Cd2ZnS2Te (space group Cm, no. 8) / WC (remark: doubtful: it includes the strain energy of another functional's geometry) / energy of mixing from Zn3S2Te and Cd3S2Te in the Imm2 structure 10.06 meV/atom